Calculations on a (010) thin film of CaPb2Te3 (about 10 Å thick) with DFT-PBEsol yield a conduction band minimum below the vacuum level of 3.50 eV.
Calculations on V_{Si}^0 in ordered Ge0.75Si0.25 in I-42d (64-atom cell, Ge-rich) with hybrid DFT (HSE06) (remark: doubtful: it includes the strain energy of another functional's geometry) yield an E_form of 3.17 eV.
With r2SCAN+SOC, we obtain for W_{Ta} (site 1 of 2) in Ta2TiSiC4 in P3m1 (1 in 8) an energy of substitution of 1.37 eV.
With DFT-PBEsol, we obtain for the (110) surface of Au3Ag2 in I4/mmm (8.1 Å film) (remark: doubtful) a DOS within ~0.2 eV of EF of 0.289 states/eV per atom.
With r2SCAN+SOC, we obtain for a CaTi2Ga4(100) slab in I4/mmm (3.4 Å film) a WF of 4.52 eV.
With hybrid DFT (HSE06), we obtain for Al_{Zn} (site 2 of 2) in CdHg2Zn2Te5 in P1 (1 in 6) (remark: doubtful: it includes the strain energy of another functional's geometry) an energy of substitution of 1.11 eV.
With TASK, we obtain for Zn2InSb2 in P-3m1 a DOS within ~0.2 eV of EF of 0.304 states/eV per atom.
Calculations on Au_{Ga} in alpha-Ga2O3 (25% Au) with r2SCAN+D3(BJ)-ATM yield a total magnetization of the cell of 2 μ_B and a maximum local spin moment of 0.892 μ_B.
With hybrid DFT (HSE06), we obtain for a Fe3Co2(110) slab in P4/mmm (5.9 Å film) a DOS within ~0.2 eV of EF of 0.280 states/eV per atom, a spin polarisation near the Fermi level of 1.76 % and a maximum local spin moment of 3.362 μ_B.
With hybrid DFT (HSE06), we obtain for Ru_{i}^0 in KRuTeO6 in P312 (27-atom cell) (remark: not the ground state) a calculated energy separation between the highest filled and lowest empty states of 1.107 eV, a total magnetization of the cell of 7 μ_B and a maximum local spin moment of 1.533 μ_B.
With HSEsol, we obtain for a MgMnP(100) slab in P4/nmm (3.7 Å film) a WF of 4.04 eV.
Calculations on a 2D form of CoTeI in C2/m (1 layer) with r2SCAN+rVV10 yield a formation energy per atom of -0.21 eV per atom.